DFT results

Compound, Space group, Case, Functional, Result
Li2CuSnBS5, C2221, (510) surface, r2SCAN, surface energy γ 0.42 J/m^2
Ba5V3O12F, P63/m, -, "derived from the study of a defect (r2SCAN, against HSE06's band edges), and from the study of self-trapping (r2SCAN, with the carrier's self-interaction removed)", energy change on substituting a proton for a hole -1.48 eV
Y2CaO4, Pnma, -, r2SCAN, ΔHf -3.62 eV atom⁻¹
V4Sc2KSi8O24, C2/m, -, r2SCAN, magnetic moment per atom 0.00 μ_B/atom